DFT results

We ran HSE06 hybrid DFT on a tantalum-on-hafnium substitution in monoclinic HfO2 (total magnetic moment 0 μB for q = +1 and 1 μB for q = 0) (remark: such values missed their lab check) and found that its relaxation energy in charge state +1, from the equilibrium geometry of charge state 0 is 0.89 eV, its electron–phonon coupling strength (Huang–Rhys factor) in charge state +1, from the geometry of charge state 0 is 15, its ħΩ (charge +1, +1/0 configuration coordinate) is 52 meV, its relaxation energy in charge state 0, from the equilibrium geometry of charge state +1 is 0.85 eV, its electron–phonon coupling strength (Huang–Rhys factor) in charge state 0, from the geometry of charge state +1 is 15 and its ħΩ (charge 0, +1/0 configuration coordinate) is 50 meV.